Computed values

Ge2S3Se (Pm), -2% biaxial strain in the (100) plane; B1WC; computed Eg: 0.84 eV
B19 PtV; OFR2; computed Eg: 0.00 eV
HgAg2GeTeSSe2 (P1); HISS; computed Eg: 0.97 eV
MgLi2 (Cmcm); HSE06; computed Eg: 0.00 eV